DFT results

With r2SCAN, we obtain for LuBi(PO4)2 (P3_221) a static dielectric constant ε0 of 18.0.

With HSE06, we obtain for PbLaO2Br (Cmcm) a static dielectric constant ε0 of 20.6.

With r2SCAN, we obtain for ZrO(SO4) (I-4m2) a static dielectric constant ε0 of 30.1.

With r2SCAN, we obtain for CaAlTaO5 (C2/c) a static dielectric constant ε0 of 27.3.

With r2SCAN, we obtain for RaSrHf2O6 (Cmmm) a static dielectric constant ε0 of 39.5.

Calculations on Li2SiO3 (dilithium metasilicate) (Cmc2_1) with r2SCAN+rVV10 yield a static dielectric constant ε0 of 6.0. As measured, it has a static permittivity of 6.7 (1 kHz to 10 MHz).

With r2SCAN, we obtain for Li2SeO4·H2O (P2_1) a static dielectric constant ε0 of 5.1.

With r2SCAN+rVV10, we obtain for Rb2Te3 (Pnma) a static dielectric constant ε0 of 12.6.

Calculations on La2MgZrO6 (P21/c) with r2SCAN yield a static dielectric constant ε0 of 27.7.

With r2SCAN+rVV10, we obtain for NaLi2AlF6 (R-3) a static dielectric constant ε0 of 6.7.

With r2SCAN+rVV10, we obtain for CdC2O4 (cadmium(II) oxalate) (P2_1/c) a static dielectric constant ε0 of 6.9.

With r2SCAN, we obtain for simmonsite Na2LiAlF6 a static dielectric constant ε0 of 6.9.